Simulation summary

[DD-PBE0 on HSE06 geometries] low quartz (O2Si), S-vacancy pair (S_O–V_Si), charge -1, spin 1/2, about C1 symmetry (remark: this charge is never the stable one): total oxygen spin population = 0.40 electrons, total sulfur spin population = 0.58 electrons, total silicon spin population = 0.02 electrons
[DD-PBE0 on HSE06 geometries] cubic O3Y2, Zn atom occupying an Y lattice site, charge 0, spin 1/2, on the Y site with 6 O at a mean 2.28 Å, about C1 symmetry (remark: a lower, rearranged state exists): total oxygen spin population = 1.03 electrons, total yttrium spin population = -0.03 electrons, total zinc spin population = 0.00 electrons
[HSE06 hybrid DFT] rutile O2Sn, Rh atom occupying a Sn lattice site, charge +1, spin 1, about D2h symmetry: total oxygen spin population = 0.84 electrons, total rhodium spin population = 1.17 electrons, total tin spin population = -0.01 electrons